At the r²SCAN+rVV10 level, the reaction Si-F + H2 → Si-H + HF of one molecule with one Si-F bond in Si36F8O68 model of FSG (SiOF) containing 7 atom % F (at one 1.59 Å bond picked as typical, with the attacked Si bonded to 1 F and 3 O, and the leaving F to 1 Si, with the molecule beside it, before it reacts) (remark: the glass is a bond-switching model) shows a net atomic charge on the attacked Si (Bader) of 3.28 e, a Bader charge q(F) of the leaving atom of -0.85 e, a Bader charge q of the attacking H from the incoming molecule of -0.01 e and a Bader charge on the transferred H atom of 0.01 e.
At the r²SCAN+rVV10 level, the reaction Si-C + NH3 → Si-NH2 + H-C of one molecule with one Si-C bond in amorphous SiOCN with 11 at.% H (Si40O40N18C10H14 model) (at one 1.98 Å bond picked for a low transition state and for a low product, with the attacked Si bonded to 2 O, 1 N and 1 C, and the leaving C to 2 H and 2 Si at angles of 97°, 109° and 140° to the bond, at the transition state) (remark: the glass is a bond-switching model) shows a net atomic charge on the attacked Si (Bader) of 3.08 e, a Bader charge q(C) of the leaving atom of -1.19 e, a Bader charge of the nitrogen from the molecule of -1.46 e and a Bader charge on the transferred H atom of 0.54 e.
At the r²SCAN+rVV10 level, the reaction Si-N + H2O → Si-OH + H-N of one molecule with one Si-N bond in amorphous SiBCN with 8 at.% H (Si28B24N54C8H10 model) (at one 1.71 Å bond picked as typical, with the attacked Si bonded to 3 N and 1 C, and the leaving N to 1 H and 2 Si at angles of 114° and 128° to the bond, at the transition state) (remark: the glass is a bond-switching model; the attacked bond doesn't fully break) shows a net atomic charge on the attacked Si (Bader) of 3.01 e, a Bader charge q(N) of the leaving atom of -1.87 e, a Bader charge of the oxygen from the molecule of -1.30 e and a Bader charge on the transferred H atom of 0.56 e.
According to r²SCAN+rVV10, the reaction Si-Si + HCl → Si-Cl + H-Si of one molecule with one Si-Si bond in Si40C44H60 model of a-SiC:H at 42 at% H (at one 2.28 Å bond picked for a low transition state, with the attacked Si bonded to 2 C and 2 Si, and the leaving Si to 3 C and 1 Si at angles of 103°, 112° and 117° to the bond, in the product) (remark: the glass is a bond-switching model; other bonds change too) has a net atomic charge on the attacked Si (Bader) of 1.91 e, a Bader charge q(Si) of the leaving atom of 2.70 e, a Bader charge of the chlorine from the molecule of -0.72 e and a Bader charge on the transferred H atom of -0.79 e.
According to r²SCAN+rVV10, the reaction Si-O + HCl → Si-Cl + H-O of one molecule with one Si-O bond in amorphous Si2N2O (at one 1.64 Å bond picked as typical, with the attacked Si bonded to 1 O and 3 N, and the leaving O to 2 Si at an angle of 126° to the bond, in the product) (remark: a learned potential made the glass; other bonds change too) has a net atomic charge on the attacked Si (Bader) of 3.02 e, a Bader charge q(O) of the leaving atom of -1.50 e, a Bader charge of the chlorine from the molecule of -0.77 e and a Bader charge on the transferred H atom of 0.66 e.
At the r²SCAN+rVV10 level, the reaction Si-CH3 + HBr → Si-Br + CH4 of one molecule with one Si-CH3 bond in hydrogenated amorphous SiCN with 39 atomic percent hydrogen (simulated as Si36N22C28H54) (pre-reactive complex, one typical scissile bond (1.86 Å), attack at Si bearing 2 N and 2 C, leaving-group C attached to 3 H and 1 Si at 110°, 111° and 112° to the scissile bond) (remark: the glass is a bond-switching model) shows a net atomic charge on the attacked Si (Bader) of 2.96 e, a Bader charge q(C) of the leaving atom of -0.72 e, a Bader charge of the bromine from the molecule of -0.17 e and a Bader charge on the transferred H atom of 0.16 e.
According to r²SCAN+rVV10, the reaction Si-O + H2O → Si-OH + H-O of one molecule with one Si-O bond in amorphous phase of SiO2 (state: before adding the molecule, site: one bond picked for low ETS, r = 1.63 Å, attacked Si coordination: 4 O, leaving O coordination: 2 Si at 117° to the bond) (remark: a learned potential made the glass) has a net atomic charge on the attacked Si (Bader) of 3.25 e and a Bader charge q(O) of the leaving atom of -1.62 e.
According to r²SCAN+rVV10, the reaction Si-H + HF → Si-F + H2 of one molecule with one Si-H bond in hydrogenated amorphous SiCN with 21 atomic percent hydrogen (simulated as Si46N32C26H28) (at one 1.48 Å bond picked for a low product, with the attacked Si bonded to 1 H and 3 N, and the leaving H to 1 Si, with the molecule beside it, before it reacts) (remark: the glass is a bond-switching model) has a net atomic charge on the attacked Si (Bader) of 2.99 e, a Bader charge q(H) of the leaving atom of -0.67 e, a Bader charge of the fluorine from the molecule of -0.81 e and a Bader charge on the transferred H atom of 0.70 e.